DFT (r2SCAN) run on tetragonal Ag2BeSnS4 (space group I-4) finished: calculated band gap = 1.4 eV
r2SCAN+U run on monoclinic KCu2Mg2V3O12 (space group C2/c) finished: calculated band gap = 1.9 eV